Formula & System & Functional & Remark & Energy of the singlet relative to the triplet [kJ/mol] \\
\hline
gaseous NiO(CO)3 & - & r²SCAN-D4//ωB97X-D3(BJ) & the singlet is spin-contaminated, so the true gap may be twice this; a species has a lower, rearranged form & 53.4 \\
gaseous Ni(EtCp)2 & - & r²SCAN-D4//ωB97X-D3(BJ) & the singlet is spin-contaminated, so the true gap may be twice this & 33.1 \\
gaseous Co(OSi(NH2)3)(CO)2 & - & ωB97M-V//ωB97X-D3(BJ) & a ground state's spin is unsure & 15.4 \\
gaseous Mo(SiH3)Br3 & - & ωB97M-V//ωB97X-D3(BJ) & the singlet is spin-contaminated, so the true gap may be twice this & 38.2 \\
gaseous Ir(C2H5)Cl2 & - & PW6B95-D3(BJ)//ωB97X-D3(BJ) & a species has a lower, rearranged form; strong spin-orbit coupling is left out & 3.8 \\
gaseous MoOCl2 & - & r²SCAN-D4//ωB97X-D3(BJ) & the singlet is spin-contaminated, so the true gap may be twice this & 24.1 \\
gaseous IrCl3 & - & r²SCAN-D4//PBE0-D3(BJ) & - & 18.8 \\
gaseous Mo(C2H5)Cl3 & - & PBE0-D3(BJ)//ωB97X-D3(BJ) & the singlet is spin-contaminated, so the true gap may be twice this & 43.7 \\
gaseous RhHCl2 & - & ωB97M-V//ωB97X-D3(BJ) & - & 7.8 \\
gaseous TaHCp2 & - & ωB97M-V//ωB97X-D3(BJ) & the singlet is spin-contaminated, so the true gap may be twice this; strong spin-orbit coupling is left out & 24.5 \\
gaseous MoH(N(CH3)2)3 & - & PBE0-D3(BJ)//ωB97X-D3(BJ) & - & 12.9 \\
gaseous CoCp(CO)(py) & py: pyridine & ωB97M(2)//PBE0-D3(BJ) & a ground state's spin is unsure & -134.0 \\
gaseous PtOCl2(CO) & - & ωB97M-V//ωB97X-D3(BJ) & the singlet is spin-contaminated, so the true gap may be twice this; strong spin-orbit coupling is left out & 37.9 \\
gaseous MoH2(HCOO)Cp & - & r²SCAN-D4//ωB97X-D3(BJ) & a ground state's spin is unsure & 0.8 \\
gaseous Rh(SiH2Cl)Cl2 & - & ωB97M-V//ωB97X-D3(BJ) & - & 5.0 \\
gaseous Rh(CH3)Cl2 & - & ωB97M-V//ωB97X-D3(BJ) & - & 8.5 \\